DFT results

Compound; Case; Method; Remark; Calculated energy gap (counting any defect levels) [eV]
P42/nmc tetragonal Hf0.5Zr0.5O2:(La,Cl), La on 6.25% of cation sites, Cl on 3.12% of anion sites; fully relaxed, single Hf15Zr15La2O62Cl2 SQS; DFT-HSE06; "not checked against measurements; the tetragonal cell is distorted, and is tetragonal only on average"; 5.5